First-principles data

The reaction O-H* + AlMe3 → O-AlMe2* + CH4 (first ligand exchange) on α-cristobalite SiO2(101) surface with OSiMe3 and OH densities of 2.4 and 2.4 nm⁻² (cell area 1.63 nm²) was studied in r²SCAN+rVV10 (remark: not checked against measurements), where its reactant adsorption energy (negative if bound) equals -1.00 eV, its reaction energy with reactants and products at infinite separation equals -2.19 eV and its reaction energy ΔEr before product desorption, referenced to the separated reactants equals -2.02 eV.
Lu_Hf-Ti_Hf in baddeleyite-type HfO2 (charge +1, spin 1, about C1 symmetry, nucleus: Hf with 7 O at 2.03 to 2.21 Å, 4.46 Å from the atom with the most spin) was studied in HSE06 (remark: hardly checked against measurements for such a metal; the isotropic part lacks core polarization), where its principal component of A(¹⁷⁷Hf) with the smallest absolute value equals -8.43 MHz, its intermediate-magnitude principal value of the ¹⁷⁷Hf hyperfine tensor equals -9.73 MHz and its ¹⁷⁷Hf A-tensor eigenvalue of largest magnitude equals -10.6 MHz.